Calculations on Cu2RuO6 (P42/mnm) with r2SCAN yield a cell volume per atom of 10 Å³ per atom.

With r2SCAN+rVV10, we obtain for AlScMnSe<sub>4</sub> (No. 156) a compression modulus of 43 GPa.

With PBEsol+DMFT at 600 K with a fixed double counting, we obtain for V<sub>2</sub>Te<sub>3</sub> (No. 12) (double counting: fixed, bands: pbesol, kelvin: 600) a relative DMFT spectral weight of the magnetic ions at the poorer gap edge (taken as 0 for no gap or a gap set by a wide band) of 0.00 %.

Calculations on AuFeSr<sub>2</sub>S<sub>4</sub> (No. 15) with r2SCAN yield a cell volume per atom of 25 Å³ per atom.

With r2SCAN+rVV10, we obtain for MoTaGaO<sub>7</sub> (No. 14) (ISPIN = 1) a computed min. direct gap of 2.68 eV.

Calculations on a (10-10)-oriented surface of WTiN<sub>2</sub> (No. 194) with r2SCAN yield a γ<sub>surf</sub> of 1.7 J m⁻².

Calculations on SrBiNbO5 (Pnma) with r2SCAN+rVV10 yield a mass density of 7.05 g/cc, an E<sub>hull</sub> (compound itself excluded from the hull) of 14 meV per atom and a cohesive energy per atom of 5.84 eV atom⁻¹.

Calculations on ZrPt<sub>2</sub>Se<sub>4</sub> (No. 88) with r2SCAN+rVV10 yield a mass density of 9.17 g/cc, an E<sub>hull</sub> (compound itself excluded from the hull) of 86 meV per atom and a cohesive energy per atom of 4.96 eV atom⁻¹.

With r2SCAN+rVV10, we obtain for YScHfSe5 (P1) a cell volume per atom of 26 Å³ per atom.

With PBEsol, we obtain for Pd<sub>7</sub>Ni<sub>2</sub>Te (No. 12) (remark: the magnetic order is undecided) a maximum local moment m<sub>max</sub> of 0.77 μB, a μ_0M_s of 0.17 T, an abs((N_↑ − N_↓)/(N_↑ + N_↓)) at E<sub>F</sub> of 29 % and an energy change from FM to the most stable non-FM ordering of 0.0 meV per magnetic atom.

Experimentally, InI3 (monoclinic, P21/c) has a density of 4.69 g/cm³ (298 K). Calculations on InI<sub>3</sub> (indium(III) iodide) (No. 148) with HSEsol yield a computed min. direct gap of 2.73 eV, a mass density of 5.17 g/cc and an E<sub>hull</sub> (compound itself excluded from the hull) of -98 meV per atom.

Calculations on spinel Sc<sub>2</sub>ZnS<sub>4</sub> with DD-r2SCANH with spin-orbit coupling yield a minimum direct energy gap less the fundamental gap with the dielectric-dependent hybrid DD-r²SCANH of 0.00 eV.